Simulation summary

trigonal In$_{6}$N$_{2}$As$_{3}$Sb [P3m1, trigonal], -3% uniaxial strain along [11-20]
functional: DFT (LDA)
⟨ε$_{⊥}$⟩: 1.040 %

rhombohedral ordered HgS$_{0.2}$Se$_{0.8}$ [R3m, rhombohedral], -2% uniaxial strain along [0001]
functional: DFT-PBEsol
⟨ε$_{⊥}$⟩: 0.637 %

tetragonal NiSe [P4$_{2}$/mmc, tetragonal], +1.5% uniaxial strain along [001]
functional: DFT-r2SCAN
⟨ε$_{⊥}$⟩: -0.747 %

tetragonal Si$_{5}$C$_{3}$Ge$_{2}$ [I$\bar{4}$m2, tetragonal], +2.4% uniaxial strain along [001]
functional: DFT-PBEsol
⟨ε$_{⊥}$⟩: -0.888 %

tetragonal ordered Ni$_{3}$Ge$_{0.5}$Si$_{0.5}$ [P4/mmm, tetragonal], -1% uniaxial strain along [001]
functional: DFT-PBE
⟨ε$_{⊥}$⟩: 0.349 %

hexagonal YFe$_{3}$GaBi [P$\bar{6}$m2, hexagonal], +1.5% uniaxial strain along [1-100]
functional: DFT-PBEsol
⟨ε$_{⊥}$⟩: -0.348 %

rhombohedral Th$_{2}$Sn$_{3}$Bi$_{3}$ [R$\bar{3}$m, rhombohedral], -3% uniaxial strain along [0001]
functional: DFT-r2SCAN
⟨ε$_{⊥}$⟩: 1.032 %

Cd6S3SeTe2 [P3m1], +0.75% uniaxial strain along [11-20]
functional: DFT-PBEsol
⟨ε$_{⊥}$⟩: -0.294 %